First-principles data

Formula; System; Functional; Remark; Result
methylated amorphous SiO2 (a model of SiOCH), with 2.8 Si-CH3 and 1.4 OH per nm²; reaction OH* + CF3COOH → O2CCF3* + H2O, 1.45 nm² cell; HSE06-D3(BJ)//r2SCAN+rVV10; "r2SCAN+rVV10 missed its lab check on barriers; one patch of a glass that a learned potential made; the slab may have a lower form"; "surface reaction barrier starting from the adsorbed state 1.09 eV; ETS − E(separated reactants) 0.29 eV"
Si(100)-(2×1), with one H on each dimer atom; "etch step (*O)(*Si)(*SiH)SiF + HF(g) + H2O(g) → (*Si)(*SiH)SiF2···*OH + H2O(g) (HF adding across the Si-O back bond, with H2O as the proton's relay; O inserted in one of its back bonds), 1.18 nm² cell"; HSE06-D3(BJ)//r2SCAN+rVV10; r2SCAN+rVV10 missed its lab check on barriers; "E_act (adsorbed reactants → TS) 0.78 eV; relative TS energy (separated reactants = 0) -0.04 eV; backward barrier from the surface-bound products 0.20 eV"
non-crystalline Si₃N₄ with 4.3 surface NH₂ and 4.3 surface NH per square nanometer; "reaction [C5H7O2]* + Mo(PhEt)2 → [C5H7O2]Mo(PhEt)* + PhEt (Mo(PhEt)2 = bis(ethylbenzene)molybdenum) at a full inhibitor layer of acetylacetone (enol) (bound by Hacac + NH2* → C5H7O2* + NH3; 3.4 per nm²), less one molecule per cell,, simulation cell cross-section 1.16 nm²"; rev-vdW-DF2//r2SCAN+rVV10; "not checked against measurements; crowded by its periodic images; from a constrained structure, not a true saddle; its edge-sharing tetrahedra may be unusually reactive; one patch of a glass that a learned potential made; the slab has a lower form; the top may be a constrained point on the way into the layer"; surface reaction barrier starting from the adsorbed state 1.34 eV
clean Ge(001)-2×1, with its top layer of Si; "reaction SiH2Cl2(g) → SiH2Cl* + Cl* (dissociative adsorption; the two halves go to the two atoms of one dimer) at whichever two nearby dimer atoms give the lowest path (bare Si and bare Si), 2.56 nm² cell"; HSE06-D3(BJ)//r2SCAN+rVV10; r2SCAN+rVV10 missed its lab check on barriers; "barrier height referenced to the adsorbed state 0.03 eV; saddle-point energy relative to the separated reactants -0.52 eV; activation energy of the reverse reaction 1.94 eV; max(Ej − Ei) over all states i and later states j of the reaction path 0.03 eV"
bare (-111) surface of monoclinic HfO₂; ligand transfer O* + CCl4 → O-CCl3* + Cl*, which hands Cl to a top Hf atom (originally bonded to 6 O), 1.31 nm^2 surface supercell; HSE06-D3(BJ)//r2SCAN+rVV10; "not checked against measurements; a lower path may exist; the ligand ends on another atom; the saddle may be that of another motion"; "E(TS) − E(adsorbed state) 1.70 eV; transition-state energy vs. reactants at infinite separation 0.82 eV; activation energy of the reverse reaction 4.17 eV; largest cumulative energy rise between any state and a later one on the reaction pathway 1.72 eV"
Ge(111), with one Br on each top Ge atom; etch step (*Ge)3GeBr + HBr(g) → (*Ge)2GeBr2 + *GeH (HBr breaking the Ge-Ge back bond), 1.25 nm² cell; r2SCAN+rVV10; this method missed its lab check on barriers; "E_act (adsorbed reactants → TS) 3.39 eV; relative TS energy (separated reactants = 0) 3.19 eV; reverse barrier height 1.22 eV; overall forward barrier (maximum energy rise between any two states in reaction order) 3.39 eV"
otherwise clean GaAs(110) surface; reaction H* + H* → H2(g) (recombinative desorption) at two bonded surface atoms (Ga-H and As-H), periodic surface cell, 1.35 nm²; r2SCAN+rVV10; "this method missed its lab check on barriers; a higher saddle may lie on the way"; "activation energy 1.38 eV; backward barrier from the adsorbed products 1.29 eV"
non-crystalline Al₂O₃ with an areal fluorine density of 7.2 atoms nm⁻²; reaction F* + SiMe3(NMe2) → NMe2* + SiMe3F (SiMe3(NMe2) = (dimethylamino)trimethylsilane), simulation cell cross-section 1.11 nm²; optB88-vdW//r2SCAN+rVV10; "r2SCAN+rVV10 missed its lab check on barriers; one patch of a glass that a learned potential made; other bonds change too; the slab has a lower form"; "surface reaction barrier starting from the adsorbed state 1.82 eV; ETS − E(separated reactants) -0.21 eV"